Computed values

Compound; Symmetry; Method; Result
gallium tantalate (GaTaO4); I41md; r2SCAN; "density 8.00 g/cm^3; E_compound − E_competing phases 39 meV per atom; E_coh 6.30 eV/atom"
Li2Sr3GeSe2; P-3m1; r2SCAN; "density 3.98 g/cm^3; E_compound − E_competing phases 32 meV per atom; E_coh 3.59 eV/atom"
Hf3Pt3In2Sb; Imm2; r2SCAN; "density 12.67 g/cm^3; E_compound − E_competing phases 12 meV per atom; E_coh 5.80 eV/atom; DOS at the Fermi level 0.66 per eV per atom"
NH4C4H4(CH2O2N); P-1; r2SCAN+rVV10; "density 1.37 g/cm^3; E_compound − E_competing phases 43 meV per atom; E_coh 4.52 eV/atom"